Calculated properties

According to r²SCAN, willemite-II Si3N4 (under biaxial strain of +1.5% in the (001) plane, other dimensions fixed) (remark: doubtful) has an effective mass of electrons of 0.72 mₑ. In experiments on Si3N4 (amorphous), the electron mass is 0.5 m_e (film, approximate value).

According to PBEsol, LiMgFeO3 (No. 44) (remark: doubtful: it relaxed to a cell whose proportions differ from the given one's by over 8%) has an effective mass of electrons of 2.69 mₑ.

At the r²SCAN level, BeK2F4 (No. 121) shows an effective mass of electrons of 0.64 mₑ.

At the rev-vdW-DF2 level, Pb3Sb2O8 (No. 12) shows an effective mass of electrons of 0.38 mₑ.

At the r²SCAN level, Na2InBiBr6 (R3) (remark: doubtful) shows an effective mass of electrons of 1.07 mₑ.

At the HSE06 level, pyrite-type PtN2 (-1% equibiaxial strain in (111)) shows an effective mass of electrons of 0.68 mₑ.

According to LDA, C8H7BrSe2 (No. 2) has an effective mass of electrons of 2.59 mₑ.

At the PBEsol level, PbZrO3 (P21/m) (-2.4% uniaxial strain along [010]) (remark: doubtful) shows an effective mass of electrons of 0.58 mₑ.